Computed values

Ru(tmm)(CO)3 adsorbed on Ru(10-15) precovered with 2.4 tmm per nm², 1.69 nm² cell, tmm: trimethylenemethane / rev-vdW-DF2 (remark: a ligand is bound by another atom than usual) / d_min(Ru_ads-Ru_surf) 2.62 angstrom / closest C(ads)–Ru(surf) contact 2.04 angstrom / closest O(ads)–Ru(surf) contact 2.21 angstrom / r_max(Ru–C), adsorbate-internal bonds 2.17 angstrom / maximum C–C bond distance in the adsorbate 1.46 angstrom / r_max(C–O), adsorbate-internal bonds 1.28 angstrom
RuH(PF3)4 adsorbed on Al/Ru-terminated RuAl(110) / rev-vdW-DF2 / d_min(Ru_ads-Ru_surf) 2.79 angstrom / closest Ru(ads)–Al(surf) contact 2.79 angstrom / closest F(ads)–Ru(surf) contact 2.21 angstrom / closest P(ads)–Ru(surf) contact 2.29 angstrom / closest H(ads)–Ru(surf) contact 1.86 angstrom / closest H(ads)–Al(surf) contact 1.94 angstrom
RuO4 on I-precovered (4.1 I/nm²) Ru/Si-terminated CsCl-type RuSi(110), 0.97 nm² cell / rev-vdW-DF2 (remark: the surface itself rearranges; the layer rearranges into a higher form than its reference, and a lower one may exist) / d_min(Ru_ads-Ru_surf) 2.37 angstrom / closest Ru(ads)–Si(surf) contact 2.88 angstrom / closest O(ads)–Si(surf) contact 1.67 angstrom / closest O(ads)–Ru(surf) contact 2.23 angstrom / r_max(Ru–O), adsorbate-internal bonds 2.10 angstrom